Calculated properties

Compound  Symmetry  Case  Method  Remark  Result
monoclinic Sn3Ge3Se3STe2  Cm, monoclinic  -  PBEsol  -  transverse elastic wave velocity in the polycrystal 2.066 km s⁻¹; Debye temperature Θ_D from the average sound velocity 232.5 K
hexagonal Ta3Te4  P6_3/m, hexagonal  -  PBEsol  -  wavenumber of the lowest-lying optical phonon at the Brillouin zone centre (negative if imaginary) 50.69 1/cm
rhombohedral AlB4P3As2  R3m, rhombohedral  at 3 GPa  PBEsol  -  theoretical bandgap energy 0.00 eV
tetragonal In2Ni2BiSb  P-4m2, tetragonal  -  HSE06  -  density of electronic states g(E) within roughly 0.4 eV on either side of the Fermi level 0.349 states/eV per atom; highest phonon frequency at q = 0 for the cell used in the calculation 176.4 1/cm; excess enthalpy over a mechanical mixture of F-43m InNiSb and F-43m InNiBi 3.310 meV atom⁻¹
orthorhombic ordered In0.4Ga0.6As0.4Sb0.6  Imm2, orthorhombic  -  PBEsol  -  Debye temperature Θ_D from the average sound velocity 241.4 K
cubic ordered NiSn1.25Ge0.75  P-43m, cubic  -  HSE06  -  highest phonon frequency at q = 0 for the cell used in the calculation 218.3 1/cm; excess enthalpy over a mechanical mixture of Fm-3m NiSn2 and Fm-3m NiGe2 38.18 meV atom⁻¹
tetragonal AgIn3Sb2Te2  P-4m2, tetragonal  -  optB88-vdW  -  Hill shear modulus 13.51 GPa; Hill-averaged Young's modulus 36.04 GPa; elastic stiffness coefficient c11 58.24 GPa; elastic stiffness coefficient c12 20.42 GPa; elastic stiffness coefficient c13 30.03 GPa; elastic stiffness coefficient c33 47.58 GPa
monoclinic Rb2BaSn2Te4  C2/m, monoclinic  -  DD-RSH-CAM  -  theoretical bandgap energy 1.21 eV
tetragonal SrCu2O2  I4_1/amd, tetragonal  uniaxial [110] strain of +0.8%  r2SCAN+D4  -  ε_s 13.5
SrNbF7  P21/m  -  r²SCAN  -  ΔH_f -3.73 eV atom⁻¹
CuSi  Immm  at 7.5 GPa  PBEsol  -  wavenumber of the lowest-lying optical phonon at the Brillouin zone centre (negative if imaginary) 99.39 1/cm
tetragonal MgPt2In  I4/mmm, tetragonal  -  LAK  -  density of electronic states g(E) within roughly 0.2 eV on either side of the Fermi level 0.222 states/eV per atom; average v_F 11.08 10⁵ m/s
VPb2Br6  C2/m  -  rMS-RPBEl  doubtful: it includes the strain energy of another functional's geometry  ΔH_f -0.84 eV atom⁻¹
tetragonal LaCoP  I4_1md, tetragonal  -  r2SCAN+SOC  -  mean atomic volume 18.8 Å^3/atom
orthorhombic CaHAs  Pnma, orthorhombic  -  PET-MAD-S 1.6 (machine-learned potential)  -  ΔH_f -0.82 eV atom⁻¹
tetragonal TiAlN2  P4/mmm, tetragonal  -  RPA@r2SCAN  -  excess enthalpy over a mechanical mixture of Fm-3m AlN and Fm-3m TiN 184.9 meV atom⁻¹
CaBi2O6  P-31m  -  HSE06  -  theoretical bandgap energy 2.63 eV
monoclinic Cs2ScAlTe4  C2, monoclinic  -  PET-OMat-S (machine-learned potential)  -  mean atomic volume 45.1 Å^3/atom
tetragonal Co3Ge  I4/mmm, tetragonal  -  N12  -  mean atomic volume 10.8 Å^3/atom
hexagonal Cu2Si  P-62m, hexagonal  -  r2SCAN+rVV10  -  mean atomic volume 11.9 Å^3/atom
InGa4P5  R3m  +2% uniaxial strain along [0001], other dimensions held  PBEsol  doubtful  average high-frequency dielectric constant 11.13; polarization-averaged long-wavelength refractive index 3.336
chalcopyrite CuBS2  -  ε_biax = +3% in the (110) plane  r2SCAN+D3(BJ)  -  wavenumber of the lowest-lying optical phonon at the Brillouin zone centre (negative if imaginary) 95.97 1/cm; average high-frequency dielectric constant 7.798; polarization-averaged long-wavelength refractive index 2.792
hexagonal V4NiGaC2  P-6m2, hexagonal  -  LDA  -  ΔH_f -0.48 eV atom⁻¹
gamma-CuTi-type TiAg  -  -  MACE-MPA-0 (machine-learned potential)  -  wavenumber of the lowest-lying optical phonon at the Brillouin zone centre (negative if imaginary) 85.09 1/cm